At the PBE0-D3(BJ)//ωB97X-D3(BJ) level, the gas-phase oxidative addition of CH₃OH to MoCl₄ to form MoH(CH₃O)Cl₄ (remark: the same calculation in ωB97M-V missed its lab check on activation energies) shows a H(TS) − H(separated reactants) at 298 K on the singlet (S = 0) surface of 191.4 kJ/mol.
At the PBE0-D3(BJ) level, the gas-phase reaction ZrEt4 + NH3 → ZrEt3(NH2) + C2H6 (remark: not checked against measurements; the barrier from the reactants' complex may be much higher) shows an apparent enthalpy barrier of the single step at 298 K, relative to infinitely separated reactants of 10.1 kJ/mol and an activation entropy ΔS‡ at 298 K and 1 bar, elementary step, referenced to the isolated reactants of -185 J/(mol K).
At the CCSD(T)//ωB97X-D3(BJ) level, the gas-phase proton-transfer reaction Al(CH₃)₂Cl + CH₃OH → Al(CH₃O)(CH₃)Cl + CH₄ (remark: the same calculation in ωB97M-V missed its lab check on activation energies) shows a H(TS) − H(separated reactants) at 298 K on the singlet (S = 0) surface of -20.5 kJ/mol.
At the ωB97M-V//PBE0-D3(BJ) level, the gas-phase reaction SiMe(NMe2)3 → SiHMe(NMe2)2 + MeN=CH2 (remark: not checked against measurements) shows a ΔH^‡(298 K), single step of 332.2 kJ/mol, a Δ‡G (one step, 298 K, 1 bar) of 336 kJ/mol, a Δ‡G (one step, 500 K, 1 bar) of 337 kJ/mol and a Δ‡G (one step, 700 K, 1 bar) of 338 kJ/mol.
At the PW6B95-D3(BJ)//ωB97X-D3(BJ) level, the gas-phase reaction HCl + Si(OH)3(Si(OH)3) → SiH(OH)3 + SiCl(OH)3 (second reactant: a molecular model of an oxygen vacancy, which is an Si-Si bond; surface modeled: silica) (remark: not checked against measurements) shows a H(TS) − H(separated reactants) at 298 K on the singlet (S = 0) surface of 72.9 kJ/mol.
According to ωB97M(2)//PBE0-D3(BJ), the gas-phase reaction GeF4 + NH3 → GeF3(NH2) + HF (remark: not checked against measurements; the barrier from the reactants' complex may be much higher) has an apparent enthalpy barrier of the single step at 298 K, relative to infinitely separated reactants of 41.8 kJ/mol.
At the r2SCAN-D4//ωB97X-D3(BJ) level, the gas-phase silylation reaction Ti(CH₃)Cl₃ + SiH₄ → Ti(SiH₃)(CH₃)Cl₂ + HCl (remark: not checked against measurements; the saddle lies below the separated products) shows a H(TS) − H(separated reactants) at 298 K on the singlet (S = 0) surface of 182.2 kJ/mol.
According to PW6B95-D3(BJ)//ωB97X-D3(BJ), the gas-phase oxidative addition Rh(EtCp) + NH3 → RhH(EtCp)(NH2) (remark: the same calculation in ωB97M-V missed its lab check on activation energies) has an enthalpic barrier at 298 K from infinitely separated reactants along the triplet reaction path of 17.4 kJ/mol.
At the r2SCAN-D4//PBE0-D3(BJ) level, the gas-phase reaction Se(NEtMe)2 + H2O → Se(NEtMe)(OH) + HNEtMe (remark: not checked against measurements; the barrier from the reactants' complex may be much higher) shows an apparent enthalpy barrier of the single step at 298 K, relative to infinitely separated reactants of 90.0 kJ/mol.
At the r2SCAN-D4//ωB97X-D3(BJ) level, the gas-phase ligand exchange MoOCl4 + SiH3N(CH3)2 → MoO(N(CH3)2)Cl3 + SiH3Cl (remark: not checked against measurements) shows a H(TS) − H(separated reactants) at 298 K on the singlet (S = 0) surface of 19.8 kJ/mol.
At the r2SCAN-D4//ωB97X-D3(BJ) level, the gas-phase silylation reaction RhCl(PF₃)₂ + SiH₄ → Rh(SiH₃)(PF₃)₂ + HCl (remark: not checked against measurements; the saddle lies below the separated products) shows a H(TS) − H(separated reactants) at 298 K on the singlet (S = 0) surface of -1.7 kJ/mol.
At the CCSD(T)//PBE0-D3(BJ) level, the gas-phase reaction GaI3 + H2O → GaI2(OH) + HI (remark: not checked against measurements; the saddle lies below the separated products; the barrier from the reactants' complex may be much higher) shows an apparent enthalpy barrier of the single step at 298 K, relative to infinitely separated reactants of 56.4 kJ/mol.